DFT results

Task: estimate the RPBE at r2SCAN's lattice result for C$_\text{i}$–C$_\text{i}$ in 4H-silicon carbide (P6$_{3}$mc, no. 186) (polytype 4H, total charge Q = 0, local symmetry Cs).
Answer: length of the defect's shortest C-C bond 1.363 Å